formula	system	method	ligand C–Cu Wiberg bond order
aqueous [Cu(CN)2(H2O)2]⁻	roughly seesaw, singlet, ligand bound by 2 C; ligand, in any protonation state: cyanide	ωB97M-V/SMD//B3LYP-D4 with no outer waters	0.40